Calculated properties

According to DFT-PBEsol, BaTa₂O₆ in P3̄1m has an orientationally averaged refractive index in the long-wavelength limit of 2.012 and a double refraction (ne − no) of -0.275.
According to PBEsol+U, ZnCdTe2 in Pmn21 (remark: doubtful) has an orientationally averaged refractive index in the long-wavelength limit of 2.978.